Calculated properties

crystal & functional & remark & base-10 logarithm of the high-pressure limiting rate constant (in s⁻¹) at 200 °C & base-10 logarithm of the high-pressure limiting rate constant (in s⁻¹) at 300 °C & base-10 logarithm of the high-pressure limiting rate constant (in s⁻¹) at 400 °C \\
\hline
gas-phase reaction GeMe3(OEt) → GeHMe3 + MeCHO & transition-state theory on r2SCAN-D4//PBE0-D3(BJ) & not checked against measurements & -13.7 & -9.0 & -5.6 \\
the gas-phase reaction Hf(NMe2)3(NiPr2) → Hf(NHiPr)(NMe2)3 + propene & transition-state theory on ωB97M(2)//PBE0-D3(BJ) & not checked against measurements & -18.8 & -13.2 & -9.3 \\
gas-phase reaction InH2(NiPr2) → InH3 + iPrN=CMe2 & transition-state theory on PBE0-D3(BJ) & not checked against measurements & -0.1 & 2.3 & 3.9 \\
the gas-phase reaction AlCl2(OMe) → AlHCl2 + HCHO & transition-state theory on CCSD(T)//PBE0-D3(BJ) & not checked against measurements; the saddle lies below the separated products & -7.8 & -4.1 & -1.5 \\
gas-phase reaction Ga(NEt2)3 → GaH(NEt2)2 + EtN=CHMe & transition-state theory on ωB97M-V//PBE0-D3(BJ) & not checked against measurements & -5.6 & -2.3 & 0.0 \\
gas-phase reaction In(OtBu) → In(OH) + Me2C=CH2 & transition-state theory on CCSD(T)//PBE0-D3(BJ) & not checked against measurements & -15.3 & -10.1 & -6.5 \\
gas-phase reaction Mg(NiPr2)2 → MgH(NiPr2) + iPrN=CMe2 & transition-state theory on r2SCAN-D4//PBE0-D3(BJ) & not checked against measurements; the saddle lies below the separated products & 1.3 & 3.4 & 4.9 \\
gas-phase reaction AsH2Ph → AsH + C6H6 & transition-state theory on ωB97M-V//PBE0-D3(BJ) & not checked against measurements; the program warned about an electronic state; the products need a change of spin & -7.3 & -3.7 & -1.1 \\
the gas-phase reaction ZrCl3(StBu) → ZrCl3(SH) + Me2C=CH2 & transition-state theory on PBE0-D3(BJ) & not checked against measurements & -2.9 & 0.1 & 2.2 \\
gas-phase reaction AlH2(NMe2) → AlH3 + MeN=CH2 & transition-state theory on ωB97M-V//PBE0-D3(BJ) & not checked against measurements; the saddle lies below the separated products & -4.4 & -1.3 & 0.9 \\
gas-phase reaction SiH3(NHiPr) → SiH4 + HN=CMe2 & transition-state theory on ωB97M(2)//PBE0-D3(BJ) & not checked against measurements & -21.4 & -15.4 & -11.1 \\
gas-phase reaction In(NEtMe) → InH + MeN=CHMe & transition-state theory on ωB97M(2)//PBE0-D3(BJ) & not checked against measurements; the saddle lies below the separated products & -0.3 & 2.2 & 4.0 \\
gas-phase reaction InCl2(NEtMe) → InHCl2 + MeN=CHMe & transition-state theory on r2SCAN-D4//PBE0-D3(BJ) & not checked against measurements & -2.1 & 0.6 & 2.6 \\
gas-phase reaction AlH2(NEt2) → AlH3 + EtN=CHMe & transition-state theory on PBE0-D3(BJ) & not checked against measurements; the saddle lies below the separated products & -1.4 & 1.2 & 3.1 \\
gas-phase reaction Ga(NEtMe)3 → GaH(NEtMe)2 + MeN=CHMe & transition-state theory on ωB97M-V//PBE0-D3(BJ) & not checked against measurements & -5.3 & -2.1 & 0.1 \\
gas-phase reaction Ag(NMe2) → AgH + MeN=CH2 & transition-state theory on ωB97M(2)//PBE0-D3(BJ) & not checked against measurements & -2.9 & 0.0 & 2.0 \\